Relaxed structures from a DFT study of the aqueous half-reaction [WO2F4]²⁻ + e⁻ ⇌ [WO2F4]³⁻

They can include metastable forms and fragments. Learned potentials proposed many of the starting structures.

A dissolved species (4 F, 2 O and 1 W atoms, charge -3, doublet), relaxed in B3LYP-D4 in a continuum of water:
7
pbc="F F F"
W 0.009 0.073 -0.194
F -0.272 -1.72 0.894
F 2.012 -0.293 -0.121
F 0.138 0.692 1.823
F -2.001 0.366 -0.064
O 0.288 1.805 -0.645
O -0.173 -0.923 -1.693

A dissolved species with 12 outer waters (4 F, 24 H, 14 O and 1 W atoms, charge -3, doublet), relaxed in B3LYP-D4 in a continuum of water:
43
pbc="F F F"
W -0.022 -4.883 -1.935
F 1.589 -5.995 -2.473
F 1.25 -3.435 -1.786
F 0.745 -5.438 -0.095
F -0.887 -6.647 -1.849
O -1.33 -4.071 -1.108
O -0.43 -4.598 -3.617
O -0.917 4.518 3.668
H -0.609 5.247 3.051
H -0.594 4.806 4.54
O -1.289 -1.088 -2.967
H -0.937 -0.988 -2.05
H -1.394 -0.18 -3.286
O -0.449 -8.617 -3.725
H -1.283 -9.096 -3.849
H -0.632 -7.98 -3.004
O -0.062 5.105 -0.017
H -0.82 4.497 0.032
H -0.114 5.615 0.845
O -0.334 -0.861 -0.383
H 0.635 -0.861 -0.358
H -0.605 0 0.023
O -0.074 -6.546 -5.626
H -0.197 -7.335 -5.056
H -0.171 -5.801 -4.997
O 2.391 6.056 2.681
H 1.418 6.213 2.506
H 2.412 5.779 3.613
O -1.214 1.471 0.736
H -0.582 1.802 1.429
H -1.26 2.186 0.083
O 0.531 2.36 2.624
H 0.041 3.105 3.047
H 1.212 2.809 2.069
O 2.264 3.807 0.955
H 2.471 4.536 1.583
H 1.489 4.17 0.468
O -0.118 -4.362 2.2
H 0.514 -4.653 2.874
H 0.207 -4.767 1.363
O -0.974 8.347 2.326
H -0.56 7.438 2.226
H -1.309 8.336 3.239

A dissolved species with 12 outer waters (4 F, 24 H, 14 O and 1 W atoms, charge -3, doublet), relaxed in B3LYP-D4 in a continuum of water:
43
pbc="F F F"
W 0.178 0.497 0.255
F -0.208 -0.492 2.105
F 2.114 -0.114 0.384
F 0.625 1.955 1.667
F -1.741 1.091 0.343
O 0.568 1.67 -1.034
O -0.281 -1.112 -0.504
O 0.58 5.442 1.117
H 0.562 6.388 0.911
H 0.19 5.006 0.321
O -0.521 4.141 -1.059
H -0.117 3.233 -1.072
H -0.263 4.54 -1.902
O -3.093 0.495 -1.948
H -3.101 -0.471 -1.775
H -2.677 0.841 -1.129
O 0.019 1.37 4.199
H 0.278 1.733 3.321
H -0.222 0.463 3.944
O 1.072 -2.843 2.571
H 1.154 -3.152 1.64
H 0.561 -2.009 2.477
O -0.779 1.179 -3.427
H -0.242 1.414 -2.636
H -1.641 0.917 -3.029
O 1.106 -3.374 -0.176
H 0.56 -2.547 -0.297
H 1.94 -3.148 -0.621
O 2.959 -1.486 -1.865
H 2.147 -1.434 -2.413
H 2.722 -0.986 -1.057
O 0.4 -1.403 -3.111
H 0.074 -0.545 -3.457
H 0.113 -1.359 -2.163
O -2.695 -2.069 -0.827
H -2.628 -2.936 -1.253
H -1.746 -1.743 -0.731
O 3.384 -1.226 2.548
H 3.037 -0.722 1.785
H 2.671 -1.887 2.692
O -2.585 -1.893 2.042
H -2.728 -2.033 1.084
H -1.745 -1.39 2.082
